First-principles data

Task: estimate the RPBE on r²SCAN geometries result for a lattice B atom given an initial recoil energy in boron nitride (No. 216) (bonded to 4 N, 184-atom cell at 0 K, kicked about 3° off [100], 53° from pointing at a bonded neighbour, on a line that passes 0.2 Å from the B atom 3.6 Å ahead, one trajectory after a recoil of 35.7 eV) (remark: not checked against measurements).
Answer: potential energy over the perfect crystal's (at the trajectory's highest frame) 26.93 eV

Task: estimate the HISS result for nitrogen interstitial close to the SiO₂/Si₃N₄ interface (5.9 Å into the amorphous Si3N4 from interface 1, bonded to 3 Si at charge +1, bonded to 3 Si at charge -1) (remark: one site in one model; the defect moves or rebonds away from this site; the same calculation in HSE06 missed its lab check).
Answer: effective correlation energy U (charge 0) 0.75 eV